Computed values

Cu Σ5(100) twist GB; LDA (CP2K, on a learned potential's structure, mesh ang: 28, transmission mesh ang: 130); specific grain boundary resistance 0.157 fΩ m²
oxidative addition of the H$_3$C–SiH$_3$ bond to AlBr; CCSD(T) (PySCF, basis: cc-pV(T+d)Z); ΔE$_r$ -63.40 kJ mol⁻¹
oxygen on Ti(0001), after 300 L of O2 at 600 K; kinetic Monte Carlo on PET-MAD (a learned potential); O adatom coverage 0.68 ML
atomic oxygen on a -2% strained Hf(0001) surface; r2SCAN (VASP, four layers); differential adsorption energy of oxygen on going from 1/2 to 1 monolayer -5.43 eV
a-Hf$_{0.50}$Si$_{0.50}$/Si contact sample 4 with interstitial S in the film (site 3, neighbors: 1 Hf, 5 Si); HSE06 + spin-orbit coupling; bulk-to-site segregation energy -2.33 eV; n-SBH change -0.162 eV
W Σ9(114) GB (model 2) with one interstitial Cl atom at position 2 and one substitutional Cl atom at the large-volume site; r2SCAN (our DFT code, on a learned potential's structure, coarse mesh); segregation energy normalised per defect -2.72 eV
O adsorbed on monolayer Re on Co/Ru(0001); the mean of r2SCAN and BEEF-vdW; differential adsorption energy of oxygen on going from 1/2 to 1 monolayer -3.13 eV; energy to exchange the top two layers with adsorbed oxygen -0.12 eV atom⁻¹
O$_2$ on 1 ML Rh/Ir(111) at an oxygen coverage of 3/4 ML; the mean of r2SCAN and BEEF-vdW; O$_2$ dissociation barrier 1.17 eV; ΔE for dissociative adsorption of O$_2$ -1.56 eV; work function of the surface without the incoming O$_2$ 6.73 eV